- ordered Ba0.5Ca0.5AuBi (space group P-3m1): PBEsol incompressibility 47 GPa
- SrPb4SeS4 (space group Imm2): PBEsol incompressibility 57 GPa
- Ba3Sr3Te2Se4 (space group C2): PBEsol incompressibility 39 GPa
- Y10CuAu (space group I4/mmm): PET-OMat-S (machine-learned potential) incompressibility 41 GPa
- Mg2BeO3 (space group Cc): PBEsol incompressibility 142 GPa
- Ga4Al3As3Sb4 (space group R3m): PET-OMAD-S (machine-learned potential) incompressibility 54 GPa
- ordered Mg0.25Zn0.75Se0.5Te0.5 (space group Pm): PET-OMat-S (machine-learned potential) incompressibility 45 GPa
- α-cadmium sulfate: r2SCAN incompressibility 71 GPa
- ordered BaSi0.5Ge0.5Se3 (space group C2): HISS incompressibility 26 GPa
- InGaBi2 (space group Pmm2): PET-MAD-S 1.6 (machine-learned potential) incompressibility 45 GPa
- Li4HgN2 (space group R-3m): PBEsol incompressibility 68 GPa
- SrZn3Ga (space group I4mm): PBEsol incompressibility 59 GPa
- HfRh2Fe (space group P4/mmm): MACE-MPA-0 (machine-learned potential) (remark: not the ground state) incompressibility 204 GPa
- Mo2SnPbO8 (space group P21): PET-OMAD-S (machine-learned potential) incompressibility 18 GPa
- Zn5Ga2S8 (space group I-4m2): PET-OMat-S (machine-learned potential) incompressibility 56 GPa
- Hf3WC4 (space group Pm-3m): PET-OMAD-S (machine-learned potential) incompressibility 256 GPa